Simulation summary

We ran r²SCAN on the (001) face of C49-TiSi2 (8.9 Å film) and found that its density of states within about 0.2 eV of the Fermi energy is 0.330 states/eV per atom.
When ZrTiN2 (R-3m) is calculated with r²SCAN, the calculated E_gap is 0.00 eV.
When the (11-20) face of TiCs2Cl3Br3 (R3m) (7.4 Å film) is calculated with GGA-PBEsol, the E_vac − E_VBM is 6.49 eV.
We ran GGA-PBE on the (001) face of Pd (3.9 Å film) and found that its ⟨dNN⟩ is 2.746 Å, its extent of the slab's atomic coordinates along the surface normal is 1.910 Å and its shortest interatomic distance d_min is 2.746 Å.
When the (0001) face of Sn2Cr (P6_422) (12.4 Å film) is calculated with GGA-PBEsol, the work function Φ is 4.19 eV.
We ran MACE-MPA-0 (machine-learned potential) on a neutral O interstitial in wurtzite MgO (P63mc) (36-atom cell, Mg-rich) and found that its defect formation energy is 6.61 eV.
We ran GGA-PBEsol on the (11-20) face of CdPbSeTe (R3m) (6.4 Å film) and found that its E_vac − E_VBM is 4.96 eV.
When a thin film exposing the (111) face of Rh (about 11 Å thick, with Cu for the outermost Rh) is calculated with RPBE, the density of states within about 0.2 eV of the Fermi energy is 1.206 states/eV per atom.